InGa3As3Bi in R3m; r2SCAN-L; density of states within about 0.2 eV of the Fermi level: 0.149 states/eV per atom
Cs2NaVI6 in P-3m1; GGA-PBEsol; density of states within about 0.2 eV of the Fermi level: 0.704 states/eV per atom; spin polarisation near the Fermi level: 100 %; largest spin moment on one atom: 1.930 μB
NiIr7 in I4/mmm, on the lattice of NiCu7; HSE; density of states within about 0.2 eV of the Fermi level: 0.670 states/eV per atom
Y3B in R-3m, on the lattice of Y3C; vdW-DF; density of states within about 0.2 eV of the Fermi level: 1.771 states/eV per atom; mean Fermi velocity: 1.834 10⁵ m/s
Mg5RhAg in P4/mmm; GGA-PBEsol; density of states within about 0.2 eV of the Fermi level: 0.426 states/eV per atom; shear modulus (Hill average): 25.42 GPa; Young's modulus (Hill average): 66.80 GPa; elastic constant C11: 101.7 GPa; elastic constant C12: 29.12 GPa; elastic constant C13: 50.80 GPa
TiPt6Sn in P4/mmm; optB88-vdW; density of states within about 0.2 eV of the Fermi level: 0.351 states/eV per atom
WCoPt6 in Fmmm, on the lattice of WCoNi6; r²SCAN; density of states within about 0.2 eV of the Fermi level: 0.734 states/eV per atom
Nb5W4Co in P4/mmm, +3% biaxial strain in the (100) plane; GAM (remark: not the ground state; doubtful); density of states within about 0.2 eV of the Fermi level: 0.816 states/eV per atom